At the MACE-MPA-0 (machine-learned potential) level, Zn2Cd4SeS3Te2 (C2) shows a lowest optical phonon at the zone centre (negative if imaginary) of 34.89 cm⁻¹.